optB88-vdW on rev-vdW-DF2 geometries run on (111) face of bare silver, ordered monolayer of the thiol C7H8S (R-SH → RS* + ½ H2, R = benzyl) (remark: this kind of calculation missed its lab check; without the metal adatoms that real thiolates bind) finished: packing density with the lowest energy per molecule (out of 3.47, 3.97 and 4.63) = 4.63 molecules/nm²
optB88-vdW on rev-vdW-DF2 geometries run on (110) face of bare tantalum, ordered monolayer of the carboxylic acid C12H24O2 (R-COOH → RCOO* + ½ H2, R = undecyl) (remark: this kind of calculation missed its lab check; at one density or more, a carboxylate has bent over, and binds through its carbon too) finished: packing density with the lowest energy per molecule (out of 3.72, 4.35 and 5.21) = 3.72 molecules/nm²
r2SCAN+rVV10 on rev-vdW-DF2 geometries run on bare tetragonal SrTiO3(001), SrO-ended, ordered monolayer of the alcohol C4H10O (R-OH → RO* + H*, R = butyl, H* on a surface anion) (remark: this kind of calculation missed its lab check) finished: packing density with the lowest energy per molecule (out of 3.3 and 4.95) = 3.30 molecules/nm²
optB88-vdW on rev-vdW-DF2 geometries run on clean rutile SnO2 (110) surface, ordered monolayer of the phosphonic acid C12H11O3P (R-PO(OH)2 → RPO3H* + H*, R = biphenyl-4-yl, H* on a surface anion) (remark: this kind of calculation missed its lab check; sensitive to the slab's thickness; at one density or more, not every molecule is bonded to the surface; at one density or more, protons moved, so the layer isn't quite the equation's product; at one density or more, a proton has passed between the heads, so the equation gives their average form) finished: packing density with the lowest energy per molecule (out of 2.33, 3.11 and 4.66) = 2.33 molecules/nm²
BEEF-vdW on rev-vdW-DF2 geometries run on (0001) face of bare ruthenium, ordered monolayer of the sulfonic acid C10H5F17O3S (R-SO3H → RSO3* + ½ H2, R = 1H,1H,2H,2H-perfluorodecyl) (remark: this kind of calculation missed its lab check) finished: packing density with the lowest energy per molecule (out of 2.27, 2.65 and 3.17) = 3.17 molecules/nm²
BEEF-vdW on rev-vdW-DF2 geometries run on bare Ti(0001), ordered monolayer of the carboxylic acid C5H10O2 (R-COOH → RCOO* + ½ H2, R = butyl) (remark: this kind of calculation missed its lab check; r2SCAN+rVV10's magnetism here may be an artefact; at one density or more, a carboxylate has bent over, and binds through its carbon too; at one density or more, without spin, though the layer may be magnetic) finished: packing density with the lowest energy per molecule (out of 3.85, 4.49 and 5.39) = 3.85 molecules/nm²
BEEF-vdW on rev-vdW-DF2 geometries run on (001) face of bare monoclinic ZrO2, ordered monolayer of the thiol C6H6S (R-SH → RS* + H*, R = phenyl, H* on a surface anion) (remark: this kind of calculation missed its lab check) finished: packing density with the lowest energy per molecule (out of 2.48 and 3.73) = 2.48 molecules/nm²
optB88-vdW on rev-vdW-DF2 geometries run on clean wurtzite ZnO(10-10), ordered monolayer of the carboxylic acid C12H24O2 (R-COOH → RCOO* + H*, R = undecyl, H* on a surface anion) (remark: this kind of calculation missed its lab check) finished: packing density with the lowest energy per molecule (out of 2.98, 3.98 and 4.47) = 2.98 molecules/nm²
BEEF-vdW on rev-vdW-DF2 geometries run on (111) face of bare iridium, ordered monolayer of the carboxylic acid C12H25NO2 (R-COOH → RCOO* + ½ H2, R = 11-aminoundecyl) (remark: this kind of calculation missed its lab check) finished: packing density with the lowest energy per molecule (out of 3.93, 4.49 and 5.24) = 3.93 molecules/nm²
r2SCAN+rVV10 on rev-vdW-DF2 geometries run on adsorbate-free NiAl(110), ordered monolayer of the phosphonic acid C8H19O3P (R-PO(OH)2 → RPO3H* + ½ H2, R = octyl) (remark: this kind of calculation missed its lab check) finished: packing density with the lowest energy per molecule (out of 3.46 and 4.33) = 4.33 molecules/nm²
rev-vdW-DF2 run on clean rutile TiO2 (110) surface, ordered monolayer of the amine C6H7N (R-NH2 → RNH2*, R = phenyl) (remark: this kind of calculation missed its lab check; sensitive to the slab's thickness; at one density or more, not every molecule is bonded to the surface) finished: packing density with the lowest energy per molecule (out of 2.61, 3.49 and 5.23) = 2.61 molecules/nm²
BEEF-vdW on rev-vdW-DF2 geometries run on bare CoSi2(111), ending in a Si-Co-Si trilayer, ordered monolayer of the phosphonic acid C8H19O3P (R-PO(OH)2 → RPO3H* + ½ H2, R = octyl) (remark: this kind of calculation missed its lab check; at one density or more, a packing that reacted further is lower, so the layer may not last; at one density or more, a proton has passed between the heads, so the equation gives their average form; at one density or more, includes a rearrangement of the surface) finished: packing density with the lowest energy per molecule (out of 3.28 and 4.1) = 3.28 molecules/nm²
rev-vdW-DF2 run on (111) face of bare aluminum, ordered monolayer of the amine C12H27N (R-NH2 → RNH2*, R = dodecyl) (remark: this kind of calculation missed its lab check) finished: packing density with the lowest energy per molecule (out of 3.63, 4.15 and 4.84) = 3.63 molecules/nm²
optB88-vdW on rev-vdW-DF2 geometries run on β-Mo2N, clean (001) surface, ordered monolayer of the carboxylic acid C9H18O2 (R-COOH → RCOO* + ½ H2, R = octyl) (remark: this kind of calculation missed its lab check; r2SCAN+rVV10's magnetism here may be an artefact) finished: packing density with the lowest energy per molecule (out of 3.69 and 5.54) = 5.54 molecules/nm²
rev-vdW-DF2 run on adsorbate-free ZrN(100), ordered monolayer of the phosphonic acid C6H7O3P (R-PO(OH)2 → RPO3H* + ½ H2, R = phenyl) (remark: this kind of calculation missed its lab check) finished: packing density with the lowest energy per molecule (out of 3.18, 3.82 and 4.77) = 3.82 molecules/nm²
optB88-vdW on rev-vdW-DF2 geometries run on (111) face of bare platinum, ordered monolayer of the amine C12H27N (R-NH2 → RNH2*, R = dodecyl) (remark: this kind of calculation missed its lab check) finished: packing density with the lowest energy per molecule (out of 3.75, 4.28 and 5) = 3.75 molecules/nm²
r2SCAN+rVV10 on rev-vdW-DF2 geometries run on (111) face of bare nickel, ordered monolayer of C6H6O (R-OH → RO* + ½ H2, R = phenyl) (remark: this kind of calculation missed its lab check; at one density or more, a ring has leant over, and binds through its carbons) finished: packing density with the lowest energy per molecule (out of 3.21, 3.85 and 4.81) = 3.85 molecules/nm²
BEEF-vdW on rev-vdW-DF2 geometries run on bare tetragonal W2N(001), of the β-Mo2N type, ordered monolayer of the carboxylic acid C5H10O2 (R-COOH → RCOO* + ½ H2, R = butyl) (remark: this kind of calculation missed its lab check) finished: packing density with the lowest energy per molecule (out of 3.64 and 5.46) = 3.64 molecules/nm²
BEEF-vdW on rev-vdW-DF2 geometries run on (100) face of bare copper, ordered monolayer of the carboxylic acid C7H5F9O2 (R-COOH → RCOO* + ½ H2, R = 1H,1H,2H,2H-perfluorohexyl) (remark: this kind of calculation missed its lab check) finished: packing density with the lowest energy per molecule (out of 2.25, 2.63 and 3.16) = 3.16 molecules/nm²
r2SCAN+rVV10 on rev-vdW-DF2 geometries run on adsorbate-free AlN(10-10), ordered monolayer of the alcohol C10H5F17O (R-OH → RO* + H*, R = 1H,1H,2H,2H-perfluorodecyl, H* on a surface anion) (remark: this kind of calculation missed its lab check) finished: packing density with the lowest energy per molecule (out of 2.16, 2.59 and 3.24) = 2.16 molecules/nm²
r2SCAN+rVV10 on rev-vdW-DF2 geometries run on adsorbate-free GaN(10-10), ordered monolayer of the sulfonic acid C12H26O3S (R-SO3H → RSO3* + H*, R = dodecyl, H* on a surface anion) (remark: this kind of calculation missed its lab check) finished: packing density with the lowest energy per molecule (out of 2.43, 3.04 and 4.06) = 3.04 molecules/nm²
rev-vdW-DF2 run on bare Au(111), ordered monolayer of the carboxylic acid C3H6O2 (R-COOH → RCOO* + ½ H2, R = ethyl) (remark: this kind of calculation missed its lab check; without the herringbone reconstruction) finished: packing density with the lowest energy per molecule (out of 3.92, 4.58 and 5.49) = 4.58 molecules/nm²
rev-vdW-DF2 run on adsorbate-free RuAl(110), ordered monolayer of the phosphonic acid C10H6F17O3P (R-PO(OH)2 → RPO3H* + ½ H2, R = 1H,1H,2H,2H-perfluorodecyl) (remark: this kind of calculation missed its lab check; r2SCAN+rVV10's magnetism here may be an artefact) finished: packing density with the lowest energy per molecule (out of 2.28, 2.66 and 3.19) = 3.19 molecules/nm²
BEEF-vdW on rev-vdW-DF2 geometries run on bare θ-TaN(0001), ending in Ta, ordered monolayer of the amine C4H11N (R-NH2 → RNH2*, R = butyl) (remark: this kind of calculation missed its lab check) finished: packing density with the lowest energy per molecule (out of 3.84, 4.48 and 5.38) = 4.48 molecules/nm²